According to r2SCAN, Al1 Cu1 Ni1 in P3m1, No. 156 has an electronic density of states near the Fermi level (within about 0.2 eV) of 0.508 states/eV per atom, an average Fermi velocity of 5.112 10⁵ m/s, a G$_H$ of 59.69 GPa, an E$_{VRH}$ of 158.4 GPa, a C$_{11}$ of 239.0 GPa and a C$_{12}$ of 108.3 GPa.
According to PBEsol+D3, cristobalite-type boron phosphate (+2% (100) biaxial strain) has a conduction-band effective mass of 1.22 m_0.